* InAlP2 (space group P-4m2), Ir on Al's site: DD-RSH-CAM (remark: a lower state may be missing) zero-phonon transition energy for hole capture by the q = -1 defect 1.32 eV, reorganisation energy λ for hole capture by a centre of charge -1 0.20 eV, mean phonon energy ħω for hole capture at q = -1 37 meV, lower limit of the Huang-Rhys parameter for hole capture at q = -1 5.5, classical hole capture barrier from the configuration coordinate diagram (initial charge -1) 1.55 eV, free-to-bound emission peak (radiative hole capture, initial q = -1) 1.12 eV
* glassy Ta2O5, reaction Ta-O + HBr → Ta-Br + H-O of one molecule with one Ta-O bond, for the bond that gave the lowest TS in the search: r2SCAN+rVV10 (remark: barely checked against measurements; a learned potential made the glass; probably about 0.2 eV too low, to judge by coupled cluster on molecules; the search is unsure in glasses with a metal; the molecule may have easier ways to react; the attacked bond doesn't fully break) Ea (from the molecule's lowest state next to the bond) 0.23 eV
* reaction TiCpCl3* → TiCl3* + (Cp)* on Al-terminated Al3Ti(110) precovered with 5.0 C2H5 per nm², simulation cell of 1.4 nm² in the surface plane: harmonic transition-state theory on optB88-vdW//rev-vdW-DF2 (remark: the same calculation in rev-vdW-DF2 missed its lab check on clean surfaces' barriers; the program warned about an electronic state; the layer rearranges into a higher form than its reference, and a lower one may exist; a lower path, on which other bonds change too, may exist; may be too fast, as any rise to the separated fragments isn't counted) log10(kf/s⁻¹) at 200 °C -24.8, log10(kf/s⁻¹) at 300 °C -18.1, log10(kf/s⁻¹) at 400 °C -13.4, common logarithm of the reaction probability per surface collision from the gas phase at 300 °C, layer blocking not included -30.1
* zirconium trialuminide (space group I4/mmm, No. 139), freestanding nanowire (growth direction [110], diameter 0.96 nm), D0₂₃ structure, 24 atoms per repeat unit, composition Al18Zr6, 300 K, current along the wire axis: PBEsol + non-self-consistent spin-orbit coupling on rescaled r2SCAN geometries (remark: not checked against measurements; functionals differ widely on its moments) ballistic conductance 3.38 G₀, specific ballistic conductance Gb/A 0.360 ×10¹⁵ S/m², ballistic conductance per area normalized to the bulk value 0.830, σ/σ_bulk (same constant τ) 0.246
* ordered Mg0.75Cd0.25Te (space group P-43m, No. 215), In incorporated on the Mg sublattice (InMg), ordered phase of the alloy: HSE06 (remark: a charge may not be stable; this method missed its lab check on levels) emission FWHM at 300 K for hole capture in charge state 0 0.37 eV
* β-silicon nitride (space group P6_3/m, No. 176), Mg incorporated on the Si sublattice (MgSi), charge state -2: PBEsol (partly with r2SCAN force constants) + T-matrix (remark: not checked against measurements; the defect's scattering is probably a little low; a charged defect's resonance can depend on the cell's size; this method makes the pure crystal's conductivity far too high) lowest phonon scattering resonance frequency (sharp or broad) from phase-shift analysis 6.0 THz
* MgF2(110), reaction Mg* + 2 F* + PEt3(g) → Mg vacancy + MgF2(PEt3)(g) at a top Mg atom (originally bonded to 5 F), 1.58 nm² cell: ωB97M-V//r2SCAN+rVV10 (remark: not checked against measurements) total reaction energy per atom removed 4.82 eV
* amorphous InGaZnO_x (In/Ga/Zn molar ratio 2/1/1), O atom (bonded to 1 In and 2 Ga; 2.86 Å from the defect) at an O vacancy holding one H (charge +1; as H on metal; the missing O was bonded to 3 In and 1 Zn; nearest metals In at 2.0 Å, Zn at 2.0 Å, In at 2.3 Å, In at 2.4 Å and Ga at 3.2 Å): HSE06 on r2SCAN geometries (remark: such values missed their lab check; a learned potential made the glass) ¹⁷O QCC (C_Q) 5.63 MHz
* a-In-Ga-O (cation ratio In:Ga = 1:1), O atom (of those within 4 Å) whose 1s level changes most at an O vacancy (charge +2): LAK with a full core hole on r2SCAN geometries (remark: such values missed their lab check; a learned potential made the glass; some sites aren't minima in HSE06; some sites include a lasting rearrangement of the glass) highest of 38 site-resolved oxygen K-edge absorption centroids (taken from 528 to 548 eV, spectra broadened by 1 eV and calibrated to the experimental ZnO peak) 539.22 eV, site-to-site scatter of the normalized first moment of the O K-edge absorption spectrum (1σ, 38 sites) 0.28 eV, center of gravity of the O K-edge absorption between 528 and 548 eV, averaged over the 10 sites with 2 In and 1 Ga nearest neighbors (1 eV broadening, calibrated against the experimental ZnO peak) 538.34 eV, center of gravity of the O K-edge absorption between 528 and 548 eV, averaged over the 3 sites with 2 In and 2 Ga nearest neighbors (1 eV broadening, calibrated against the experimental ZnO peak) 538.48 eV, O K-edge NEXAFS centroid position (528 to 548 eV, broadened by 1 eV, energy axis calibrated on the experimental ZnO peak, mean of the 3 absorbing sites with a first coordination shell of 3 In) 538.39 eV, center of gravity of the O K-edge absorption between 528 and 548 eV, averaged over the 9 sites with 3 In and 1 Ga nearest neighbors (1 eV broadening, calibrated against the experimental ZnO peak) 538.29 eV
* the aqueous cleavage of the Ga-O bond of Ga(OH)2(H2O)-OGa(OH)2(H2O) (a cluster model of Ga2O3) by F⁻, 3 further explicit waters, etchant at 1 mol/L, a path on which the metal first binds the new group: LC-ωPBE-D3(BJ)/SMD//B3LYP-D4 (remark: this method missed its lab check; the change with temperature is unreliable; the metal has fewer neighbors than in many solids, so may react far more easily than its film; the metal may hold too few waters; ωB97M-V's barriers on metals are below measured ones; forms with a further bridge, which can be much lower, were left out) log10 of the reaction rate per bond in 1/s from the Eyring equation at 80 °C with 1 M etchant 5.8
* Si-N cleavage reaction in silicon nitride wet etching by aqueous HF2⁻ (model cluster SiF3-N(SiH3)2), 1 explicit waters beyond the reactants, c(etchant) = 1 mol/L, associative: r2SCAN-D4/SMD//B3LYP-D4 (remark: this method missed its lab check; no saddle was found, so a constrained structure stands in for it; in ωB97M-V/SMD it lies below a neighboring minimum, so is no barrier from that side; with so few waters the separated reactants lie too high, so the etchant seems too reactive) G_rel of the 1st TS (forming Si–F bond, 25 °C, zero at separated reactants) 28.3 kJ/mol
* a-Ga-Zn-O (cation ratio Ga:Zn = 1:2), Zn atom (bonded to 4 O; to 3 O without the defect; 3.69 Å from the defect) at an O vacancy (charge +2; the missing O was bonded to 3 Zn; nearest metals Zn at 2.1 Å, Zn at 2.7 Å, Zn at 2.7 Å, Ga at 3.2 Å and Zn at 3.3 Å): r2SCAN (remark: not checked against measurements; a learned potential made the glass; includes a lasting rearrangement of the glass; without the cell's charged background, about 0.2 eV higher per unit of positive charge; with the core hole its sign may differ) ΔEB(Zn 1s, initial state) with respect to the pristine-film Zn average 0.08 eV, initial-state zinc 1s core-electron binding energy minus that of the same atom without the defect -0.51 eV
* tantalum nitride (space group P-62m, No. 189), ε phase, uniaxial tension along [2-1-10], other stresses relaxed: r2SCAN initial modulus of elasticity 461 GPa
* CH2 adsorbate on ruthenium (0001) with ethylbenzene preadsorbed at an areal density of 1.3 nm⁻², 1.59 nm² cell, PhEt: ethylbenzene: r2SCAN+rVV10//rev-vdW-DF2 (remark: the same calculation in rev-vdW-DF2 missed its lab check on clean surfaces) E_form using CH4 gas and H2 gas as references 0.42 eV
* a-In-Ga-O (cation ratio In:Ga = 3:1), O atom (bonded to 2 In and 1 Ga; 3.80 Å from the defect) at interstitial H (charge -1; as a hydroxyl; nearest metals Ga at 2.4 Å, In at 2.4 Å, In at 2.5 Å, In at 2.7 Å and In at 3.5 Å): r2SCAN (remark: such values missed their lab check; a learned potential made the glass; metals trap two of the electrons, and in HSE06 such forms are almost never as stable as charge +1; includes a lasting rearrangement of the glass) ¹⁷O QCC (C_Q) 5.22 MHz, EFG asymmetry parameter η 0.88
* hydroxylated monoclinic HfO2(-111) with terminal and bridging OH densities of 2.3 and 2.3 nm⁻² respectively, band of the Mo-O stretch of O bonded to Mo (the lower in wavenumber of 2 such; one mode per cell) at the reacting site after the step O-H* + MoOCl4 → O-MoOCl3* + HCl, lateral cell size 1.3 nm²: r2SCAN+rVV10 (remark: such values missed their lab check in r2SCAN+rVV10; other bonds also changed, which the equation doesn't show; the product may have lower forms) harm. freq. 928 cm⁻¹, harmonic wavenumber with deuterium substituted for hydrogen 936 cm⁻¹
* amorphous In-Ga oxide (In:Ga = 2:1), O atom (of a hydroxyl; neighbours In at 2.09 Å (which has 6 O), In at 2.32 Å (6 O), In at 2.39 Å (7 O); H at 0.986 Å; 0.99 Å from the defect) at interstitial H (charge -1; as a hydroxyl; nearest metals In at 2.1 Å, In at 2.4 Å, In at 2.4 Å, In at 2.7 Å and In at 2.8 Å): LAK ΔSCF on r2SCAN geometries (remark: a learned potential made the glass; the structure isn't a minimum in HSE06; it may ionize in a larger cell; metals trap two of the electrons, and in HSE06 such forms are almost never as stable as charge +1; without the cell's charged background, about 0.2 eV higher per unit of positive charge) O 1s core-level shift (CLS) from the mean O binding energy in the pristine film 0.97 eV
* α-cristobalite SiO2(101) with 4.9 single silanols per nm², reaction O-WF3(OH)2* + H2O → O-WF2(OH)3* + HF (co-reactant's ligand exchange; following O-H* + WF6 → O-WF5* + HF and then O-WF5* + H2O → O-WF4(OH)* + HF and then O-WF4(OH)* + H2O → O-WF3(OH)2* + HF; the grafted W is bonded to one O of the surface), 1.63 nm² cell: transition-state theory on HSE06-D3(BJ)//r2SCAN+rVV10 (remark: r2SCAN+rVV10 missed its lab check on barriers; a higher saddle may lie on the way) log10 of the gas-surface reaction rate per available site (s⁻¹) at a reactant partial pressure of 1 Torr and 100 °C -4.2, log10 of the gas-surface reaction rate per available site (s⁻¹) at a reactant partial pressure of 1 Torr and 200 °C -3.0, log10 of the gas-surface reaction rate per available site (s⁻¹) at a reactant partial pressure of 1 Torr and 300 °C -2.2, log10 of the gas-surface reaction rate per available site (s⁻¹) at a reactant partial pressure of 1 Torr and 400 °C -1.7, log10 of the first-order rate constant in s⁻¹ for barrier crossing from the adsorbed state at 100 °C -3.6, log10 of the first-order rate constant in s⁻¹ for barrier crossing from the adsorbed state at 200 °C -0.3
* Mo(CH2CHCH2)Cp(CO)2 adsorbed on Mo(321) precovered with 1.8 (Cp) per nm², 1.67 nm² cell: rev-vdW-DF2 (remark: this method missed its lab check on clean surfaces; an adsorbate's ring lies on the surface, and has nearly left its metal; it may split as it lands; an adsorbed state may be short-lived) ΔΔE_ads vs. clean surface (positive = weaker binding) 0.53 eV
* O_i defect in amorphous In-Zn oxide, cation ratio In:Zn = 2:1, site hosting a peroxo group at defect charge 0, each O bound to two In (2.21, 2.37 Å for one and 2.18, 2.18 Å for the other), Fermi level at the bottom of the conduction band, with respect to 1/2 O2: DD-PBE0 (remark: a learned potential made the glass; not checked against measurements, and a related check on crystals missed; a single hole may be bound too weakly; one site in one model; includes a lasting rearrangement of the glass) E^f (q = -1) 0.57 eV
* CH3 adsorbed on Ir(100): optB88-vdW//rev-vdW-DF2 (remark: the same calculation in rev-vdW-DF2 missed its lab check) ΔE_ads (negative for stable adsorption) -2.26 eV, E_form using CH4 gas and H2 gas as references 0.15 eV
* SiHCl2 adsorbed on Si-terminated IrSi(011) (axes b < a < c) precovered with 8.9 Cl per nm², simulation cell of 1.57 nm² in the surface plane: RPBE//rev-vdW-DF2 (remark: the same calculation in rev-vdW-DF2 missed its lab check on clean surfaces; the layer rearranges into a higher form than its reference, and a lower one may exist; an adsorbed state may be short-lived) formation energy w.r.t. HCl(g) + SiH4(g) + H2(g) -0.12 eV, ΔΔE_ads vs. clean surface (positive = weaker binding) 2.17 eV
* MgZnO2 (Pmc2₁) containing 6.6×10²⁰ cm⁻³ Mo dopants on Mg sites (Mo occupancy of 3.12% of the Mg sites), ordered alloy, periodic array of neutral dopants, at the undoped r2SCAN lattice, site symmetry 1, no spin-orbit coupling: TASK on r2SCAN geometries (remark: not checked against measurements; another form is close in energy, and other methods may prefer it; dopant states pin the Fermi level, so the carrier count is an estimate) total magnetic moment per dopant 3.45 μB, Mo magnetic moment 2.69 μB, moment carried by the atoms neighbouring molybdenum 0.11 μB
* (110) surface of germanium with every outermost atom terminated by a single hydrogen atom, etch step Cl2(g) → Cl (on a further Ge) + Cl (on the site's own Ge), with the surface's Ge-Ge and Ge-Ge parted, and Ge-H formed (the first reaction of Cl2 near the Ge-Ge chain bond of (*Ge)(*GeH)2GeH), periodic slab with a lateral area of 1.36 nm²: transition-state theory on r2SCAN+rVV10 (remark: this method missed its lab check on barriers; a lower path may exist; another bond may react more easily) log10 of the forward rate per vacant site (s⁻¹) from the gas at a reactant partial pressure of 1 Torr and 25 °C -5.7, log10 of the forward rate per vacant site (s⁻¹) from the gas at a reactant partial pressure of 1 Torr and 250 °C -1.7, log10 of the forward rate per vacant site (s⁻¹) from the gas at a reactant partial pressure of 1 Torr and 600 °C 0.6, base-10 logarithm of the first-order rate constant in s⁻¹ for reaction of the adsorbed reactant at 25 °C 0.5, base-10 logarithm of the first-order rate constant in s⁻¹ for reaction of the adsorbed reactant at 250 °C 5.9, base-10 logarithm of the first-order rate constant in s⁻¹ for reaction of the adsorbed reactant at 600 °C 8.8